alpha-quartz SiO2 (space group P3221), As on Si's site next to S on O's site
functional: r2SCAN meta-GGA
transition level ε(0/1+) measured from the VBM: 3.32 eV
transition level ε(1-/0) measured from the VBM: 3.41 eV

Li5TaO5 (space group C2/m), Ta vacancy
functional: r2SCAN with HSE06 band edges
remark: further charges may be stable
transition level ε(5-/4-) measured from the VBM: 3.79 eV
transition level ε(5-/4-) measured down from the CBM: 1.58 eV

monoclinic Ge2SeS (space group P21/m), S antisite on the Se site, Δμ at the growth limit of lowest defect ΔH_f
functional: r2SCAN+rVV10 with HSE06 band edges
remark: Its formation energy is below zero at every Fermi level, so either the crystal takes up this defect in bulk, or a competing phase that would limit it isn't listed
formation energy ΔE_f with the Fermi level at the center of the bandgap: -0.11 eV

chalcopyrite GaInP2 (space group I-42d), In vacancy defect
functional: r2SCAN with HSE06 band edges
E_ZPL (hole capture, initial charge -3): 1.22 eV
Franck–Condon shift for hole capture at charge -3: 0.16 eV
⟨ħω⟩ (h⁺ capture, initial q = -3): 20 meV
Huang–Rhys factor S (lower bound, hole capture, q = -3): 8.0
classical NMP hole-capture barrier (initial charge state -3): 1.77 eV
free-to-bound emission peak (radiative hole capture, initial q = -3): 1.06 eV

orthorhombic Mg3WN4 (magnesium tungsten nitride) (space group Pmn21), Mg antisite on the W site
functional: r2SCAN with HSE06 band edges
transition level ε(2+/3+) measured from the VBM: 0.57 eV
transition level ε(2+/3+) measured down from the CBM: 4.25 eV
transition level ε(1+/2+) measured from the VBM: 1.57 eV
transition level ε(1+/2+) measured down from the CBM: 3.26 eV
transition level ε(2-/1-) measured from the VBM: 2.46 eV
transition level ε(2-/1-) measured down from the CBM: 2.36 eV

rhombohedral CoZrF6 (space group R-3), neutral F vacancy, F-rich
functional: r2SCAN+U
formation energy E_f: 6.31 eV

1T-SnSe2 (space group P-3m1)
functional: r2SCAN+rVV10 with HSE06 band edges
p-type doping limit above the VBM: 0.34 eV
n-type doping limit below the CBM: -0.97 eV

Hf2AlN (space group R-3m), (0001) surface, ending in Al over Hf
functional: r2SCAN meta-GGA
WF: 4.06 eV

AuInCr4S8 (space group F-43m), (311) surface, ending in half a plane of S over Cr, 2 S, S, S and Au, from the bulk band edges
functional: r2SCAN meta-GGA
CBM depth below vacuum: 5.79 eV

CaAl2Si2-type BaCd2As2 (space group P-3m1), In on Cd's site
functional: r2SCAN+rVV10 with HSE06 band edges
transition level ε(0/1+) measured from the VBM: 0.98 eV
transition level ε(0/1+) measured down from the CBM: 0.01 eV

monoclinic CuSe2Br (space group P21/c)
functional: r2SCAN+rVV10
enthalpy of formation: -0.24 eV/atom

orthorhombic Y5Ge4 (yttrium germanide) (space group Cmce), neutral Ge vacancy defect, 8d site (0.2, 0, 0), Ge-rich conditions
functional: r2SCAN meta-GGA
formation energy E_f: 2.41 eV